Compound & Space group & Case & expt. & Functional & Remark & Surface energy [J/m²] \\
\hline
SrCuS2 & Cmcm & (001) surface, 4.5 Å film & - & r2SCAN & - & 0.60 \\
CaIrGaAl & C2/m & (0 0 1) surface plane, slab thickness = 7.1 Å & - & HSE06 & doubtful: it includes the strain energy of another functional's geometry & 1.04 \\
SrMg2Ag4 & I4/mmm & (100) surface, 3.6 Å film & - & BLYP & doubtful: it includes the strain energy of another functional's geometry & 0.55 \\
Ti₃Ga & Pm3̄m & (1 1 1) surface plane, slab thickness = 13.7 Å & - & PBEsol & - & 2.08 \\
HfV₂Ga₄ & I4/mmm & (1 0 1) surface plane, slab thickness = 4.0 Å & - & r2SCAN & - & 1.55 \\
Ir₂CoAl₄ & R3̄m & (0001) surface plane, slab thickness = 19.9 Å & - & HSE06 & doubtful: it includes the strain energy of another functional's geometry & 1.61 \\
Cd3S2Se & P63mc & (10-10) surface, 10.9 Å film & - & r2SCAN & - & 0.37 \\
BeZnSe₂ & Pmn2₁ & (1 0 0) surface plane, slab thickness = 9.5 Å & - & LDA & doubtful: it includes the strain energy of another functional's geometry & 0.58 \\
LaRhGa₃ & I4mm & (1 0 0) surface plane, slab thickness = 8.6 Å & - & r2SCAN+SOC & doubtful: it includes the strain energy of another functional's geometry & 1.17 \\
Rh2O3(II)-type gallium oxide & - & (0 1 0) surface plane, slab thickness = 7.5 Å & - & SevenNet-l3i5 (machine-learned potential) & - & 1.34 \\
In₃Al₂P₃As₂ & Imm2 & (1 0 0) surface plane, slab thickness = 6.1 Å & - & r2SCAN & - & 0.80 \\
Mg₂LaY₂ & Cmcm & (0 0 1) surface plane, slab thickness = 8.2 Å & - & r2SCAN & - & 0.93 \\
NbW₂Mo₈ & C2/m & (1 0 0) surface plane, slab thickness = 11.2 Å & - & HSE06 & doubtful: it includes the strain energy of another functional's geometry & 3.87 \\
Pt4NiCu4 & I4/mmm & (001) surface, 3.7 Å film & - & r2SCAN & doubtful & 1.95 \\
niobium & P6₃/mmc & (101̄0) surface plane, slab thickness = 9.4 Å & Nb (Im-3m): mean surface energy 2.1 J/m² (high temperature, near melting point) & EAM (force field) & - & 1.61 \\
Rb₂ReBr₆ & Fm3̄m & (1 1 0) surface plane, slab thickness = 11.1 Å & - & HSE06 & not the ground state & 0.08 \\
Sr2AlBiO6 & I4/m & (100) surface, 11.1 Å film & - & PBEsol & - & 1.17 \\
PdPt3Ge2 & Pmc21 & (010) surface, 15.2 Å film & - & MACE-MPA-0 (machine-learned potential) & - & 1.04 \\
Cd₃ZnSTe₃ & R3m & (112̄0) surface plane, slab thickness = 11.0 Å & - & MACE-MPA-0 (machine-learned potential) & - & 0.15 \\
Hg₂ZnTe₃ & I4̄m2 & (1 0 0) surface plane, slab thickness = 6.7 Å & - & PBEsol & - & 0.24 \\
Ga₄AlAsSb₄ & Cm & (0 1 0) surface plane, slab thickness = 8.5 Å & - & r2SCAN & - & 0.57 \\
CaPd₂InGa & P4/nmm & (1 0 0) surface plane, slab thickness = 8.7 Å & - & PBEsol & - & 1.00 \\
Li2BaGeO4 & I-42m & (100) surface, 10.8 Å film & - & PBEsol & - & 0.81 \\
SrPtAl₂Si & I4mm & (1 0 0) surface plane, slab thickness = 10.5 Å & - & PBEsol & - & 1.23 \\
Sr₃Cd₂P₄ & C2/m & (0 1 0) surface plane, slab thickness = 8.6 Å & - & r2SCAN+D3(BJ)-ATM & - & 0.99 \\
Ni₃AuZn₂ & P4/mmm & (1 1 0) surface plane, slab thickness = 7.9 Å & - & r2SCAN & - & 1.58 \\
FePt4Pd & P4/mmm & (110) surface, 3.9 Å film & - & EAM (force field) & - & 2.44 \\
SrB₂C₂ & P4/mbm & (1 0 0) surface plane, slab thickness = 8.1 Å & - & PBEsol & - & 2.10 \\
Cd₃O₂Cl₂ & P2₁/c & (0 0 1) surface plane, slab thickness = 6.0 Å & - & PBEsol & - & 0.51 \\
vanadium & Pm3̄n & (0 0 1) surface plane, slab thickness = 6.5 Å & V (bcc, Im-3m): mean surface energy 2.5 J/m² & LDA & doubtful: it includes the strain energy of another functional's geometry & 2.95 \\
Pd₂B & Pnnm & (0 0 1) surface plane, slab thickness = 4.7 Å & - & MACE-MPA-0 (machine-learned potential) & - & 1.75 \\
La₈AgGa₂ & C2/m & (1 0 0) surface plane, slab thickness = 18.1 Å & - & PBEsol & - & 0.97 \\